DFT results

Formula	Symmetry	Case	Functional	Result
Cr2AgSe4	Fd-3m	spins tetrahedral	AM05	maximum spin magnetic moment on a single atom 2.755 μB; ΔE relative to the FM-initialised state 118.8 meV per Cr atom
PbCd2S3	C2/c	-	PET-OMAD-S (machine-learned potential)	lowest zone-center optical phonon frequency (negative if imaginary) 49.21 cm^-1
In₄AlP₄Sb	Imm2, no. 44	at 4 gigapascals	DFT (LDA)	CBM effective mass 0.07 mₑ
W₂Co₃Cu	R3̄m, no. 166	-	HSE12	lowest zone-center optical phonon frequency (negative if imaginary) 109.2 cm^-1
Au₂HgSiSSe₃	Cm, no. 8	-	MACE-MPA-0 (machine-learned potential)	formation energy from the elements -0.2 eV per atom
BaCuNiF₆	C2, no. 5	-	DFT (r2SCAN)	atomic volume 15 Å³/atom
SmAg2Ge2	I4/mmm	-	PET-OMat-S (machine-learned potential)	atomic volume 20 Å³/atom
Ga₂B₄As₃Sb₃	P3m1, no. 156	-	DFT (r2SCAN)	bulk modulus B_0 94 GPa